Mg2GdAg (I4/mmm), at 4.5 GPa
functional: PBEsol+U+SOC
magnetic moment per atom: 0.00 Bohr magnetons per atom

V6NiP (Pm-3)
functional: HSE06
magnetic moment per atom: 0.53 Bohr magnetons per atom

Li4NiN2 (Immm)
functional: r2SCAN+rVV10
remark: not the ground state
magnetic moment per atom: 0.29 Bohr magnetons per atom

Ba2 O6 Ru1 Zn1 (No. 225)
functional: BEEF-vdW
remark: not the ground state
magnetic moment per atom: 0.20 Bohr magnetons per atom

Co2 Fe5 Ni1 (No. 139), +2% biaxial strain in the (001) plane
functional: r2SCAN
magnetic moment per atom: 2.37 Bohr magnetons per atom

Mn1 P1 Pd1 (No. 189), spins up-up-down
functional: PBEsol
magnetic moment per atom: 0.31 Bohr magnetons per atom

Au4 Co1 S7 Sn2 (No. 5)
functional: rSCAN
remark: not the ground state
magnetic moment per atom: 0.21 Bohr magnetons per atom

Ba2 Mn1 O3 (No. 164), at 16 GPa
functional: optB86b-vdW
magnetic moment per atom: 0.83 Bohr magnetons per atom